Calculated properties

Compound & Case & Functional & Remark & Electronic energy of the doublet relative to the quartet [eV] \\
\hline
gaseous Ru(acac)2⁺ & quartet, cation of: bis(acetylacetonato)ruthenium & r²SCAN-D4//ωB97X-D3(BJ) & an electronic state is unsure & 0.65 \\
gaseous TaMe⁻ & quartet, anion of: methyltantalum & r²SCAN-D4//ωB97X-D3(BJ) & the doublet is spin-contaminated, so the true gap may differ much & 0.31 \\